According to DFT (r2SCAN), CaIrO3-type magnesium metagermanate (+2% biaxial strain in the (010) plane) has a longest distance from Ge to its first shell of neighbours of 1.925 Å and a strain normal to the (010) plane of -0.825 %. At the hybrid DFT (HSE06) level, ReB2-type ruthenium diboride (P63/mmc) shows a density of states within about 0.2 eV of the Fermi level of 0.199 states/eV per atom. According to hybrid DFT (HSE06), GaAlAsSb (Pmc21) has a calculated smallest direct gap of 0.939 eV. According to LDA+SOC, rock salt indium nitride (Fm-3m) (+1% uniaxial strain along [111], other dimensions held) has a density of states within about 0.2 eV of the Fermi level of 0.060 states/eV per atom. At the DFT (PBEsol) level, Nb4InC2P (P-6m2) (remark: without LO-TO splitting) shows a top optical phonon of 636 cm⁻¹. At the hybrid DFT (HSE06) level, niggliite (PtSn) (-0.75% biaxial strain in the (0001) plane) (remark: without LO-TO splitting) shows a top optical phonon of 192 cm⁻¹. At the DFT (r2SCAN) level, Hf2RuTiO8 (Cmmm) shows a volume of 11.5 Å³ per atom. According to HSE06+BSE, w-BN (P63mc) has a binding energy of the lowest direct exciton of 0.585 eV, an energy of the lowest bright exciton of 9.456 eV and a refractive index at 589 nm with excitons of 2.193. In experiments on BN (cubic (zincblende), F-43m), the refractive index is 2.117 (at 589 nm, 300 K). In experiments on BN (hBN, P63/mmc), the exciton binding energy is 149 meV (single crystal, optical absorption and cathodoluminescence). At the DFT-LDA level, Ag2HgSiTe4 (I-42m) shows an energy of formation of -0.04 eV per atom. According to DFT (r2SCAN), GaAl2Sb3 (C222) has a lowest optical phonon at the zone centre (negative if imaginary) of 61.90 cm⁻¹, a mean lattice thermal conductivity at 300 K of 37.65 W/(m K) and a mean lattice thermal conductivity at 300 K with a single isotope of each element of 38.38 W/(m K). According to WC, ordered Sn0.5Ge0.5 (F-43m) has a volume of 28.5 Å³ per atom. According to N12, Zr4CN3 (P2/m) has a density of states within about 0.2 eV of the Fermi level of 0.290 states/eV per atom. At the OFR2 level, Ta4Si3Ge (C2/m) shows a calculated band gap of 0.00 eV. According to MACE-MPA-0 (machine-learned potential), Sr2PdPtP2 (Pc) has a shear modulus (Hill average) of 34.99 GPa, a Young's modulus (Hill average) of 91.28 GPa, a Poisson's ratio (Hill average) of 0.304, a longitudinal speed of sound in a polycrystal of 4.279 km/s, a transverse speed of sound in a polycrystal of 2.269 km/s and an elastic Debye temperature of 269.7 K. At the hybrid DFT (HSE06) level, FrGaO2 (I-42d) shows an energy of formation of -1.75 eV per atom. According to DFT (PBEsol), Pt4Pd3Al (I4/mmm) has a bulk modulus of 239 GPa.